DFT-r2SCAN run on V_O + N near the interface of a-SiO2 on a-InGaZnO4, depth in a-InGaZnO4 = 6.4 Å, relative to interface 1 (remark: one site in one model; a nearby site is lower; a lower state of another sort isn't counted; a lower structure may be missing; the defect moves or rebonds away from this site; includes a wider rearrangement of the stack; an unsure charge correction; not checked against measurements) finished: binding energy with respect to atomic N (positive = exothermic binding) at E_F = E_V of amorphous InGaZnO4 = 6.94 eV